compound & space group & system & experiment & method & remark & result \\
\hline
AgCu$_{2}$Sn & #31 & (100) slab, 4.4 Å thin film & - & revPBE & doubtful: it includes the strain energy of another functional's geometry & surface energy γ 0.65 J/m^2 \\
InSc$_{2}$N$_{3}$ & #71 & (001) slab, 9.6 Å thin film & - & PET-MAD-S 1.6 (machine-learned potential) & - & surface energy γ 2.80 J/m^2 \\
CaMnSi & #129 & (100) slab, 3.9 Å thin film & - & LDA & - & net spin moment 1.12 Bohr magnetons per atom \\
D022 TaPd$_{3}$ & - & (100) slab, 7.9 Å thin film & - & LDA & - & average DOS within approximately ±0.2 eV of the Fermi level 0.845 states/eV per atom \\
NaNbSeS & #187 & - & - & LDA & - & length of lattice vector a 3.409 Å; lattice constant c 14.36 Å; density 5.217 g/cm^3; average nearest-neighbour interatomic distance 2.585 Å; minimum distance between any two atoms 2.484 Å \\
MgZnO$_{2}$ & #166 & (11$\bar{2}$0) slab, 9.1 Å thin film & - & PBE & - & E$_{vac}$ − E$_{CBM}$ 3.81 eV \\
In$_{2}$AsSb & #156 & neutral antimony-on-indium antisite defect (next to 1 As and 3 Sb), supercell of 36 atoms & - & LDA & - & maximum local spin moment 0.000 μB \\
W$_{3}$Mo & #65 & (010) slab, 8.9 Å thin film & - & LDA & - & calculated band-gap energy 0.00 eV \\
SrCaCu$_{2}$O$_{4}$ & #139 & substitutional gold on the copper site, 25% Au-doped & - & WC & - & average DOS within approximately ±0.4 eV of the Fermi level 0.176 states/eV per atom \\
VTaO$_{4}$ & #31 & - & - & LDA & doubtful & formation energy per atom -2.96 eV per atom \\
TiMoC & #156 & (11$\bar{2}$0) slab, 6.0 Å thin film & - & PBE & - & E$_{vac}$ − E$_{F}$ 3.52 eV \\
CuPt-ordered InGaAs2 & R3m & (11-20) surface, 6.2 Å film & Ga0.5In0.5As (alloy): band gap 0.8 eV (polycrystal, 100 K, direct, n = 5e16 to 2.5e18 cm-3, photoconductivity) & r²SCAN & - & calculated band-gap energy 0.53 eV \\
TiNbN$_{2}$ & #187 & - & - & PBE & - & volume per atom 10.4 Å3/atom \\
ZB InP & - & (110) slab, 10.4 Å thin film & surface energy 0.86 J/m² (single crystal, (110) face, indentation bend fracture) & PBEsol & - & surface energy γ 0.70 J/m^2 \\
Si$_{5}$C$_{4}$Ge & #8 & substitutional phosphorus on the silicon site (next to 3 C), 1 of 15 replaced & - & r²SCAN & - & average DOS within approximately ±0.4 eV of the Fermi level 0.088 states/eV per atom \\
Cd$_{5}$S$_{3}$Se$_{2}$ & #160 & (11$\bar{2}$0) slab, 8.4 Å thin film & - & PBE & - & E$_{vac}$ − E$_{CBM}$ 4.25 eV \\